Simulation summary

crystal & space group & system & theory & remark & result \\
\hline
gaseous MoO2Cl(OMe) & - & name: chloro(methoxo)dioxomolybdenum & binary-encounter-Bethe (BEB) theory on G0W0 levels//ωB97X-D3(BJ) & not checked against measurements & electron-impact total ionization cross section (TICS) at 100 eV 14.8 Å²; electron-impact total ionization cross section (TICS) at 200 eV 12.4 Å²; electron-impact total ionization cross section (TICS) at 500 eV 7.56 Å²; electron-impact total ionization cross section (TICS) at 1000 eV 4.65 Å² \\
gaseous Hf(O)H & - & name: hydridooxohafnium & CCSD(T)//ωB97X-D3(BJ) & - & adiabatic electron affinity E$_{ea}$ 1.69 eV \\
β-Si$_3$N$_4$(0001) with 6.0 NH$_2$/nm² and 6.0 NH/nm² & - & band of the Si-N stretch of NH2 bonded to Si (the higher in wavenumber of 2 such; 2 modes per cell) at the reacting site after the step N-H* + Hf(NMe2)4 → N-Hf(NMe2)3* + HNMe2, 1.5 nm² supercell & DFT (PBEsol) & the product may have lower forms & mean bond length ⟨r⟩ of the stretching bonds 1.721 Å \\
SiO$_2$-on-silicon system with (111) substrate orientation & - & Si atom (bonded to 3 O at 1.62 to 1.64 Å and 1 Si at 2.45 Å; 1.3 Å from the defect's centre; 6.1 Å into the amorphous SiO2 from the other interface) at an O vacancy (charge 0; 5.6 Å into the amorphous SiO2 from the interface) in a stack & PBEsol ΔSCF on HSE06 geometries & atoms' shifts narrowly missed their lab check; one small model of the interface; the frozen core made Si's shifts 12% too large in test molecules & Si 2p binding energy shift with respect to the same atom without the defect -0.68 eV; contribution of initial-state effects to the silicon 2p XPS shift compared with the same atom without the defect -0.21 eV; ΔE$_B$^final(Si 2p), screening term only, vs. the same atom without the defect -0.47 eV \\
BSG dielectric containing four boron atoms per 15 silicon atoms (represented by Si$_{30}$B$_8$O$_{72}$) & - & one He atom, at one cell's bottleneck, in a ring of 8 Si, 3 B and 11 O atoms, centred 1.99 Å from the nearest atom of the undisturbed glass, closest contact He to O 2.34 Å & transition-state theory on r2SCAN+rVV10 & not checked against measurements; the glass is a bond-switching model; uncertain by an order of magnitude or more; a real film may be far more permeable & log10 of that cell's dilute-gas permeability in mol/(m s Pa) at 25 °C -16.7; log10 of that cell's dilute-gas permeability in mol/(m s Pa) at 200 °C -15.3; log10 of that cell's dilute-gas permeability in mol/(m s Pa) at 400 °C -14.6; log10 of that cell's dilute-gas permeability in mol/(m s Pa) at 900 °C -13.8 \\
vacant arsenic site near the boundary between the HfO$_2$ overlayer and indium-terminated InAs(001) & - & 5.0 Å into the InAs from interface 1, the upper cation-terminated (001) face of InAs against HfO2, at a site bonded to 4 In, Fermi level at the VBM of InAs, against grey As & HISS & one site in one model; not checked against measurements & defect formation energy E$_f$ for q = +3 1.93 eV; defect formation energy E$_f$ for q = +2 2.35 eV; defect formation energy E$_f$ for q = +1 2.24 eV; defect formation energy E$_f$ for q = 0 3.25 eV; defect formation energy E$_f$ for q = -1 4.03 eV; defect formation energy E$_f$ for q = -2 5.37 eV \\
gas-phase silylation Co(EtCp)2 + SiH4 → Co(EtCp)(SiH3) + EtCpH & - & EtCpH: 1-ethylcyclopentadiene & ωB97M-V//ωB97X-D3(BJ) & not checked against measurements & transition-state enthalpy relative to the free reactants at 298 K for the quartet pathway 172.3 kJ/mol \\
monoclinic ZrO2 & P21/c & F on O's site next to Hf on Zr's site, charge +1, on the O site with 3 Zr at 2.05 to 2.16 Å & DFT (r2SCAN) & such values missed their lab check & initial-state chemical shift of the oxygen 1s binding energy for one atom 2.1 Å from the centre of the defect, referenced to the perfect lattice 0.20 eV; initial-state chemical shift of the oxygen 1s binding energy for one atom 2.2 Å from the centre of the defect, referenced to the perfect lattice 0.18 eV; initial-state chemical shift of the oxygen 1s binding energy for one atom 2.3 Å from the centre of the defect, referenced to the perfect lattice 0.19 eV; initial-state chemical shift of the oxygen 1s binding energy for one atom 2.4 Å from the centre of the defect, referenced to the perfect lattice 0.17 eV; O 1s core-electron binding energy shift ΔCEBE referenced to defect-free bulk (initial-state model, mean of 2 atoms at a distance of 3.0 Å from the defect centre) 0.28 eV; O 1s core-electron binding energy shift ΔCEBE referenced to defect-free bulk (initial-state model, mean of 2 atoms at a distance of 3.1 Å from the defect centre) 0.19 eV \\